Simulation summary

| compound | symmetry | case | method | remark | result |
|---|---|---|---|---|---|
| ordered Cd0.5Zn0.5SiAs2 | I-4 | - | PET-OMat-S (machine-learned potential) | - | elastic modulus C44 46.32 GPa; Hill-averaged Poisson ratio 0.262; v_L (polycrystal) 4.804 km s⁻¹; transverse sound velocity v_t of the polycrystalline aggregate 2.728 km s⁻¹; Debye temperature (elastic) 315.2 K |
| (0001) Co3V surface | P63/mmc | t_film = 18.0 Å | PBEsol | doubtful | electron work function 5.2 eV |
| Nb6Mg3O11 | P-3m1 | barium on the magnesium site (Ba_Mg) (6-fold site), 1 in every 6 substituted | N12 | doubtful: it includes the strain energy of another functional's geometry | substitution energy 2.8 eV |
| Al9CaSr2 | R-3m | barium on the strontium site (Ba_Sr), 1 in every 8 substituted | r²SCAN | - | electronic density of states near the Fermi level (within about 0.4 eV) 0.375 states/eV per atom |
| AuCs2Sb | Cmcm | - | r²SCAN | - | lattice parameter along the a axis 11.73 Å; b-axis lattice constant 7.990 Å; cell parameter along the c axis 7.285 Å |
| Hf2CsBr9 | P2/c | tellurium on the bromine site (Te_Br) (site 2 of 5), 1 in every 36 substituted | DD-PBE0 | - | theoretical largest energy gap near the Fermi level 2.846 eV; theoretical occupied-unoccupied gap 2.846 eV; total spin magnetic moment of the cell 1 μB; maximum site-projected spin moment 0.605 μB |
| MoZrSeTe3 | P3m1 | neutral antisite zirconium on the molybdenum sublattice (Zr_Mo), 24-atom simulation cell, with respect to the elemental phases | r2SCAN+SOC | doubtful: it includes the strain energy of another functional's geometry | formation enthalpy -1.3 eV |
| Ni6Fe6Co3Mn | I4mm | - | MACE-MPA-0 (machine-learned potential) | - | transverse sound velocity v_t of the polycrystalline aggregate 2.911 km s⁻¹; Debye temperature (elastic) 430.0 K |
| RuTa11 | C2/m | neutral tantalum-site vacancy (V_Ta) (site 4 of 5), 24-atom supercell, Ta-rich conditions | mBEEF | doubtful: it includes the strain energy of another functional's geometry | formation enthalpy 3.9 eV |
| Hf6N5 | C2/m | - | r²SCAN | - | lattice parameter along the a axis 5.550 Å; b-axis lattice constant 9.580 Å; cell parameter along the c axis 5.541 Å |
| MAX-phase AlTi2N | - | - | optB86b-vdW | - | electronic density of states near the Fermi level (within about 0.4 eV) 0.450 states/eV per atom |
| GeN3Br | P21/m | - | PBEsol | - | bulk modulus B_0 12 GPa |